[a search for surface states (r2SCAN)] Au₂BaO₄ (No. 88), face: (1 0 1), atoms: as cut: computed gap at the face = 0.00 eV
[a search for surface states (r2SCAN+rVV10)] ZnInAsTe (R3m): computed gap at the face = 0.59 eV